DFT results

Task: estimate the r2SCAN result for the point defect Ge_Sb (site 3 of 3) in InAl5As3Sb3 in P3m1, trigonal (1 out of 9).
Answer: cell parameter a 4.196 Å, unit-cell parameter c 20.91 Å, mean dopant–neighbour distance over the 4 closest atoms 2.447 Å and volumetric strain based on volume per atom -1.474 %

Task: estimate the PBEsol+D3(BJ) result for LiCdHgGaTe4 in I-4.
Answer: CBM effective mass 0.10 m0

Q: What does HISS give for the (10-10) face of chromium palladium phosphide CrPdP in P-62m, hexagonal (t_film = 21.9 Å) (remark: doubtful: it includes the strain energy of another functional's geometry)?
A: The E_surf is 1.27 J/m^2.

Task: estimate the r2SCAN result for the neutral point defect C_i in intermetallic RuCu5 in C2/m, monoclinic (calculated in a cell of 30 atoms).
Answer: DOS near EF (about ±0.4 eV) 0.443 states/eV per atom

Q: What does B1WC give for the neutral point defect Pb_Se (next to 6 Sn) in Pb3Sn3S4Se2 in P3m1, trigonal (calculated in a cell of 36 atoms) (remark: doubtful)?
A: The net μ_spin per cell is 0.500 Bohr magnetons and the maximum spin magnetic moment on a single atom is 0.048 Bohr magnetons.

Task: estimate the r2SCAN result for the point defect Cd_In (site 4 of 4) in In4Ga2N3As3 in P3m1, trigonal (1 out of 16).
Answer: substitutional energy 0.34 eV

Task: estimate the SCAN+rVV10 result for the (10-10) surface of Sr2CdO3 in P-3m1 (15.4 Å film) (remark: doubtful: it includes the strain energy of another functional's geometry).
Answer: E_surf 1.57 J/m^2

Q: What does MS-PBEl give for the neutral point defect Zr_In in Zr8In2C3N3 in P-3m1, trigonal (supercell size: 48 atoms, reference: pure elements) (remark: doubtful: it includes the strain energy of another functional's geometry)?
A: The E_f is 1.51 eV.

Task: estimate the PBEsol result for Tl2GeF6 in Fm-3m.
Answer: CBM effective mass 0.57 m0

Task: estimate the PET-OMat-S (machine-learned potential) result for the point defect Ge_Pd in C11b Ti2Pd (1 out of 9).
Answer: substitutional energy 0.16 eV

Task: estimate the HSE06 result for the point defect As_S (next to 4 Bi) in strontium bismuth sulfide SrBi2S4 in Cmcm, orthorhombic (12.5% As-doped).
Answer: cell parameter a 4.063 Å, unit-cell edge length b 13.48 Å, unit-cell parameter c 13.65 Å, mean dopant–neighbour distance over the 4 closest atoms 2.924 Å and volumetric strain based on volume per atom 1.966 %

Q: What does PBEsol give for a neutral Zr vacancy in ZrIrCuAl in F-43m (32-atom cell)?
A: The DOS near EF (about ±0.4 eV) is 0.617 states/eV per atom.

Q: What does BEEF-vdW give for the neutral point defect Ni_Cu (4-fold site) in strontium copper nickel arsenide Sr2Cu3NiAs4 in P-4m2, tetragonal (supercell size: 30 atoms, reference: pure elements) (remark: doubtful: it includes the strain energy of another functional's geometry)?
A: The E_f is -0.31 eV.

Task: estimate the r2SCAN result for a (010)-oriented laurionite-type BaHOCl surface (t_film = 9.5 Å).
Answer: E_vac − E_VBM 5.94 eV

Q: What does HSE06 give for the potassium lithium bromide K2Li3Br5 in C2/m, monoclinic?
A: The shortest interatomic distance is 2.499 Å.

Task: estimate the SevenNet-0 (machine-learned potential) result for Sr6N2OF3 in C2/m (remark: without LO-TO splitting).
Answer: ω_max(Γ) 328 cm⁻¹